monoclinic HfO2 in P21/c, Mg on Hf's site next to interstitial Cu, in its lowest form at each charge
functional: HSE06
remark: not checked against measurements
V_rel (q = 0): 4.2 Å³

Al2Sc in Fd-3m, interstitial O
functional: r²SCAN
relaxation volume in a 192-site supercell: 7.8 Å³
minimum interatomic distance between the defect atom and Al: 1.84 angstrom